First-principles data

Ti3P-type Ta3Si | DFT-PBEsol | volume 16.5 Å³/atom